Simulation summary

DFT (LDA) predicts that the (110) surface of Mg8Pt2Bi3 (Cmmm) (15.3 Å film) has a DOS within ~0.2 eV of E_F of 0.373 states/eV per atom.